{"compound": "Si(111), with one H on each top Si atom, then modified (H replaced by Cl: 5.2 per nm²)", "system": "recoil ejection of SiCl from the surface, kick along the outward normal to the group SiCl as a whole, which has 3 Si-Si bonds to the surface and whose Si lies 2.07 Å below the highest atom, 1.15 nm² cell at 0 K, one trajectory after a recoil of 8.998 eV", "method": "r2SCAN molecular dynamics", "SiCl center-of-mass kinetic energy along the surface normal at 129.84 fs [eV]": 0.73}